First-principles data

PBEsol gives Rb substituting for Ba in BaPt2In (P63/mmc) (1 in 8) a density of states within about 0.4 eV of the Fermi level of 0.406 states/eV per atom.

LDA (VWN) gives SnZr₄ (Imma) a density of states within about 0.4 eV of the Fermi level of 1.197 states/eV per atom.

r2SCAN gives Zr2Zn3Al3 (Pmmm) a density of states within about 0.4 eV of the Fermi level of 0.266 states/eV per atom.

mTASK gives Sn2Pt2S3Se5 (P3m1) a density of states within about 0.4 eV of the Fermi level of 0.108 states/eV per atom.

OFR2 gives a neutral Ti-on-Mo antisite in ZrTi2MoN2 (P2/m) (24-atom cell) a density of states within about 0.4 eV of the Fermi level of 0.527 states/eV per atom.

r2SCAN predicts that Al₂GaIn₃N₄P₂ (C2) has a density of states within about 0.4 eV of the Fermi level of 0.064 states/eV per atom and an energy of mixing from Ga2AlN2P and In2AlN2P in the Imm2 structure of 10.63 meV/atom.

AM05 predicts that the neutral platinum self-interstitial (Ptᵢ) in Pt₄Ti₃Si₄ (C2/m) (cell size N_atoms = 33) has a density of states within about 0.4 eV of the Fermi level of 0.617 states/eV per atom.

r2SCAN predicts that CaMg2Zn9 (C2/m) has a density of states within about 0.4 eV of the Fermi level of 0.264 states/eV per atom.

r2SCAN gives Pd₂Pt₅Sc (C2/m) a density of states within about 0.4 eV of the Fermi level of 0.863 states/eV per atom.

LDA predicts that a neutral arsenic vacancy (VAs) in NpAsSe (P4/nmm) (cell size N_atoms = 24) has a density of states within about 0.4 eV of the Fermi level of 2.104 states/eV per atom, a spin polarisation near the Fermi level of 90.58 % and a largest spin moment on one atom of 3.381 μB.

r²SCAN+rVV10 gives a substitutional gallium impurity at the zinc site (GaZn) (next to 6 Cu and 8 Zn) in Zn₃Cu₄ (I4/mmm) (substituted fraction x = 1/15) a density of states within about 0.4 eV of the Fermi level of 0.243 states/eV per atom.

LDA gives a neutral germanium vacancy (VGe) (next to 4 Si) in Si₂GeSn (Pmm2) (cell size N_atoms = 32) a density of states within about 0.4 eV of the Fermi level of 0.199 states/eV per atom.